Computed values

1. HfRu3Ga2 (P-3m1, #164), 99Ru Mössbauer parameters: r2SCAN meta-GGA mean IS (vs. metallic Ru) -0.48 mm/s
2. La5InSn3 (P63/mcm): r2SCAN meta-GGA DOS(EF) (with SOC) 0.78 per eV per atom